[DFT-LDA] Ru2CoPtSi8 in P2/m: formation energy = -0.4 eV per atom